{"compound": "BaSrNb2O6", "space_group": "I4/mmm", "system": "H substituting for O, 1 in 18", "method": "DFT (PBEsol)", "substitution energy [eV]": 5.3}